Computed values

With HISS, we obtain for the MoWGeSi3(010) surface (space group Cmcm, no. 63) (7.9-Å-thick slab) a work function of 4.7 eV. With MS-B86bl, we obtain for the Zr_{Ta} defect in titanium tantalum vanadium germanide (TiTaV2Ge2) (space group P4mm, no. 99) (1/4 substitution) an electronic DOS in a window of about ±0.4 eV centered on the Fermi energy of 0.483 states/eV per atom. Calculations on the Cu_{Te} (q = 0) defect in copper zinc telluride (Cu3ZnTe4) (space group P-43m, no. 215) (periodic cell with 32 atoms) with HSE06 yield an electronic DOS in a window of about ±0.4 eV centered on the Fermi energy of 0.524 states/eV per atom. Calculations on a (010) slab of Fe-Co-Al compound Fe2Co2Al7 (space group C2/m, no. 12) (3.7-Å-thick slab) with HSE03 yield a calculated energy gap of 0.0 eV. Calculations on the Ir_{Nb} defect in monoclinic NbAlO4 (with 25% iridium) with PBEsol yield a total magnetic moment per cell of 2 μB. With PBEsol, we obtain for a (10-10) slab of La-Cu-Ga compound La2Cu3Ga6 (space group P-62m, no. 189) (19.7-Å-thick slab) an electronic DOS in a window of about ±0.2 eV centered on the Fermi energy of 0.599 states/eV per atom. With r2SCAN, we obtain for the Nb_{As} (q = 0) defect in titanium niobium arsenide (TiNb2As) (space group P1, no. 1) (periodic cell with 32 atoms) an average displacement of first-nearest-neighbor atoms away from the defect site of 0.043 Å and a maximum displacement of a host atom from its unrelaxed position of 0.220 Å. Calculations on the Pd_{Pt} defect (4-fold site) in lanthanum cobalt platinum germanide (La2CoPt3Ge4) (space group C222, no. 21) (1/9 substitution) with HSE06 yield an electronic DOS in a window of about ±0.4 eV centered on the Fermi energy of 0.381 states/eV per atom, a spin polarization near E_F of -6.07 %, a total magnetic moment per cell of 5.778 μB and a max. atomic spin moment m_s of 1.928 μB. With r2SCAN, we obtain for barium gallium nitride (Ba6Ga5N) (space group R-3c, no. 167) a cell parameter a of 7.902 Å and a lattice parameter c of 41.96 Å. When Ba6Ga5N (R-3c) is measured, a = 7.905, c = 41.965 Å (trigonal). Calculations on hafnium molybdenum zirconium nitride (HfMoZr4N6) (space group Pm, no. 6) with HSE06 yield an electronic DOS in a window of about ±0.4 eV centered on the Fermi energy of 0.250 states/eV per atom, a Hill shear modulus of 159.6 GPa, a VRH-averaged elastic modulus E of 402.0 GPa, a maximum zone-centre phonon frequency ω_max of the modelled cell of 570.0 cm⁻¹, a ν_H of 0.260 and a longitudinal acoustic velocity (polycrystalline average) of 7.515 km/s. Calculations on the (11-20) surface of AuInSn2 (space group R3m) (6.5 Å film) with rMS-RPBEl (remark: doubtful) yield an electronic DOS in a window of about ±0.2 eV centered on the Fermi energy of 0.250 states/eV per atom. With HSE06, we obtain for the V_{N} (q = 0) defect (next to 1 Ti and 5 Zr) in ordered Zr0.75Ti0.25N (space group I4/mmm, no. 139) (periodic cell with 32 atoms) an electronic DOS in a window of about ±0.4 eV centered on the Fermi energy of 0.312 states/eV per atom. Calculations on titanium iridium silicide (TiIrSi) (space group Pnma, no. 62) with r²SCAN+D3(BJ) (remark: doubtful: it includes the strain energy of another functional's geometry) yield an E_f of -1.1 eV/atom. With PBEsol, we obtain for a (110) slab of Rh-Pt-Ni compound RhPtNi2 (space group P4mm, no. 99) (7.5-Å-thick slab) an electronic DOS in a window of about ±0.2 eV centered on the Fermi energy of 1.808 states/eV per atom, a spin polarization near E_F of -30.21 % and a max. atomic spin moment m_s of 0.754 μB. With HSE06, we obtain for barium bismuth oxide (Ba6Bi3O2) (space group I4/mmm, no. 139) an electronic DOS in a window of about ±0.4 eV centered on the Fermi energy of 0.571 states/eV per atom. With optB88-vdW, we obtain for a (10-10) slab of lanthanum nickel indium germanide (La3NiIn3Ge2) (space group P-62m, no. 189) (12.9-Å-thick slab) (remark: doubtful: it includes the strain energy of another functional's geometry) an E_surf of 1.0 J/m^2.